First-principles data

| compound | space group | case | method | remark | result |
|---|---|---|---|---|---|
| (100)-oriented MoWTa surface | #42 | film thickness 8.0 Å | EAM (force field) | - | surface energy γ 2.62 J/m² |
| SnGe4Si | #156 | Sb atom occupying a Sn lattice site, substitution level 1/4 | PBEsol | doubtful | energy of substitution 0.45 eV |
| ditantalum nitride (Ta2N) | #164 | (10-10) slab, film thickness 5.4 Å | r²SCAN | - | electronic DOS in a window of about ±0.2 eV centered on the Fermi energy 0.911 states/eV per atom |
| MgCdTe2 | P3m1 | Bi substituting for Te (next to 3 Cd and 1 Mg), 1 in 18 | PBEsol | - | energy of substitution 2.06 eV |